Calculated properties

3C-carborundum (space group F4̄3m), complex formed by B at the C position and Al at the Si position, 3C polytype, charge -1, spin 1/2, about C3v symmetry, nucleus: C with 4 Si at 1.87 to 1.91 Å, 2.98 Å from the atom with the most spin, mean of 3 alike by DD-PBE0 on HSE06 geometries -> A_iso(¹³C) 17.1 MHz, ¹³C anisotropic hyperfine parameter b (A∥ = a + 2b) 4.82 MHz, net spin within the atom's Voronoi cell 0.045 electrons
carbon (space group Fd3̄m), complex formed by a C self-interstitial and a substitutional Be impurity, charge -1, spin 1/2, about C1 symmetry, nucleus: C with 3 C at 1.25 to 1.45 Å and 1 Be at 1.82 Å, part of the defect, 1.25 Å from the atom with the most spin by HSE (remark: this charge is never the stable one) -> A_iso(¹³C) -29.3 MHz, ¹³C anisotropic hyperfine parameter b (A∥ = a + 2b) -7.27 MHz, net spin within the atom's Voronoi cell -0.034 electrons, Ns↑ − Ns↓ in the atom's PAW sphere -0.005 electrons, p-orbital spin population in the atom's PAW sphere -0.042 electrons